## [As(C3H3O4)2(OH)4]- (solvent: water), octahedral, singlet, ligand bound by 2 carboxyl O, protonated at carboxyl O ×2; ligand, in any protonation state: malonate
B3LYP-D4/C-PCM with 12 explicit outer waters results
average bond distance between As and the carboxyl O of the ligand: 1.982 angstrom
As–O(H) bond length (avg.): 1.804 angstrom
hydrogen-bond number N_HB (donor: solute, acceptor: outer waters): 3
number of H-bonds accepted from outer-shell waters: 10